{"compound": "interstitial O at the coincidence interface of Al-terminated θ-CuAl2(001) with two sheets of graphene", "system": "solute coverage of one atom per 1.08 nm², surface unit cells matched 3:20, relative rotation 15°, 3.5% and -0.4% strain on graphene", "method": "r2SCAN+rVV10", "remark": "not checked against measurements; an idealized interface, with no sites tried inside the graphene", "free-surface segregation energy from an interstitial site in bulk CuAl2 (negative if bound) (solute on the graphene fracture surface) [eV]": 4.86}
{"compound": "interstitial H at the metastable form of the coincidence interface of Al-terminated θ-CuAl2(001) with N-terminated WC-type TaN(0001)", "system": "one solute atom per 1.08 nm², matched at 3:15 surface cells, rotated by 15°, TaN strained by 0.1% and -3.7%", "method": "r2SCAN", "remark": "not checked against measurements; an idealized interface, with no sites tried inside the TaN; the clean interface may be only metastable; a lower structure may exist; the fracture surfaces are metastable; the conductor would break within itself first", "ΔEFS of an interstitial solute, bulk CuAl₂ site to CuAl₂ fracture surface (negative if bound) [eV]": -0.58}
{"compound": "interstitial F at the coincidence interface of Al-terminated θ-CuAl2(001) with TiN(001)", "system": "areal solute density 1/0.72 nm⁻², commensurate 1:4 surface cells, θ = 0°, ε(TiN) = 0.3%, 0.3%", "method": "r2SCAN", "remark": "not checked against measurements; an idealized interface, with no sites tried inside the TiN", "free-surface segregation energy (interstitial, bulk CuAl₂ reference, solute on the TiN fracture face, negative = binding) [eV]": -1.38}